Simulation summary

At the SevenNet-0+D3(BJ) (machine-learned potential) level, strontium orthogermanate (Sr2GeO4) (P21/c) shows a cell volume per atom of 15 Å3/atom.

According to HSE12, substitutional Y on the In site (Y(In)) in B1 indium phosphide (1 out of 16) has a DOS within ~0.4 eV of E_F of 0.351 states/eV per atom.

According to HSE06+D3(BJ), copper(I) dicyanamide (CuC2N3) (Cmcm) has a computed maximum gap around the Fermi energy of 3.442 eV and a computed energy gap between occupied and unoccupied states of 3.442 eV.

According to r2SCAN+SOC, substitutional In on the Si site (In(Si)) (site 3 of 4) in Ir3RhSi4 (Pm) (1 out of 16) has a DOS within ~0.4 eV of E_F of 0.358 states/eV per atom.

According to DFT (r2SCAN), SrZnGa2 (Cmcm) has a DOS within ~0.2 eV of E_F of 0.320 states/eV per atom.

According to DFT (PBEsol), Cu substituting for Ga in CaRh3GaGe (P-6m2) (1 in 6) has a substitutional energy of 1.8 eV.

At the hybrid DFT (HSE06) level, Ag2Al2STe3 (C2) shows a computed bandgap energy of 2.1 eV.

At the vdW-DF3-opt2 level, the (001) facet of Ca4PtAu (C2/c) (10.9-Å-thick slab) (remark: doubtful: it includes the strain energy of another functional's geometry) shows a surface energy of 0.8 J/m2.